Calculated properties

According to PBE0-D3(BJ)//ωB97X-D3(BJ), the gas-phase dissociative electron attachment e⁻ + HfCpF3 → HfF3⁻ + Cp (remark: not checked against measurements) has a 0 K thermochemical threshold energy of 3.13 eV.
According to HSE06, Na on Ga's site in zinc-blende GaP (space group F-43m) (charge -2) (remark: its small supercell probably lowers the symmetry) has a Na self-force constant (same in all directions) of 5.7 eV/Å².
At the r2SCAN+rVV10 level, the reaction SiMe2(NMe2)2 → SiMe2(NMe2)* + NMe2* (SiMe2(NMe2)2 = bis(dimethylamino)dimethylsilane) on amorphous-like RuO2 layer on Ru(0001) with 3.8 surface OH per nm² (modelling Ru's native oxide) (slab cell with a surface area of 1.57 nm²) (remark: one patch of a glass that a learned potential made) shows a partial charge of the reacting Ru atom at the transition state from Bader analysis of 1.38 e, a partial charge of the reacting O atom at the transition state from Bader analysis of -1.34 e, a partial charge of the reacting Si atom at the transition state from Bader analysis of 2.99 e and a partial charge of the reacting N atom at the transition state from Bader analysis of -1.10 e.
According to r2SCAN ΔSCF, an O atom (neighbours Ga at 1.84 Å (which has 4 O), Zn at 1.98 Å (4 O), Zn at 2.04 Å (4 O), Zn at 2.21 Å (4 O)) in amorphous Ga-Zn mixed oxide with a molar Ga-to-Zn ratio of 1:1 (defect-free, melt-quenched sample 1) (remark: not checked against measurements; a learned potential made the glass) has an O 1s core-level shift (CLS) from the mean O binding energy in the pristine film of 0.08 eV.
In the lab, Al2O3 (sapphire, R-3c) shows a defect level above the valence band of 0.7 eV (single crystal, for Mg, 220 to 300 K, acceptor, thermal energy to free trapped hole, compensated crystals after UV excitation, thermal recombination kinetics). At the HSEsol level, Mg on Al's site in α-Al2O3 (space group R-3c) (in its lowest form at each charge) (remark: not checked against measurements) shows a charge-state transition level (0/-1) referenced to the VBM of 0.64 eV, a ∂(ε(0/-1) − E_VBM)/∂P of -4 meV/GPa and a pressure coefficient of the (0/-1) transition level relative to the conduction band, as depth below the CBM of 54 meV/GPa.
According to harmonic transition-state theory on RPBE//rev-vdW-DF2, the reaction Ru(EtCp)(dmpd)* + O* → Ru(EtCp)* + CH3C(CH2)CHC(CH3)CH2O* on Ru(0001) (dmpd: 2,4-dimethylpentadienyl) (remark: the path may rise further; a lower path, on which other bonds change too, may exist; only an estimate, as no saddle converged) has a log₁₀(k_−1/s⁻¹), reverse step, per site with θ = 1 for each reacting adsorbate, T = 300 °C of -8.0.
According to rev-vdW-DF2, the reaction Mo((CH3)3CNH)((CH3)3CN)(NH)* → Mo((CH3)3CNH2)((CH3)3CN)N* on Mo/N-terminated β-Mo2N(001) (remark: this method missed its lab check) has a forward activation barrier from the adsorbed reactant of 2.02 eV.
According to r2SCAN-D4//ωB97X-D3(BJ), the electron-impact fragmentation of B(SiCl3)Cl2 gas into the positive ion BCl2⁺ and the negative ion SiCl3⁻ (remark: not checked against measurements) has a 0 K thermochemical threshold energy of 8.19 eV.
At the HSE06 level, Co-substituted m-phase Hf0.5Zr0.5O2 (P21/c) with a Co cation fraction of 3.12% and a compensating O-vacancy fraction of 1.56% (zero stress, one Zr16Hf15CoO63 special quasirandom structure (SQS)) shows a tr(ε^S)/3 (static, relative) of 17.9, a minimum principal static dielectric constant (clamped, constant strain) of 15.3, an intermediate principal low-frequency dielectric constant at constant strain, ionic plus electronic of 18.6 and a highest principal static relative permittivity at constant strain of 19.8.
At the r2SCAN-D4//ωB97X-D3(BJ) level, the gas-phase dissociation SiH(SiH3)2 → SiH3SiH + SiH3 (remark: not checked against measurements) shows a BDE at 0 K of 2.76 eV.
At the r2SCAN level, a V_O+2H complex in a-In2O3 (site average) (remark: a learned potential made the glass; not checked against measurements; the RPA puts such levels lower in energy) shows a charge-state transition level (+2/0) under the CBM of -1.31 eV and a position of the +2/0 charge-state transition below the conduction band bottom, once each charge state has taken any downhill hop of -1.19 eV.
According to rev-vdW-DF2, Al(CH3)3 on Al/Rh-terminated RhAl(110) has a change in zero-point energy upon adsorption of 0.04 eV, a total net Bader charge summed over the adsorbate atoms of 0.28 e, a work function change upon adsorption at one adsorbate per 1.01 nm² of -0.14 eV and a highest harmonic vibrational frequency of the adsorbate of 3001 cm^-1.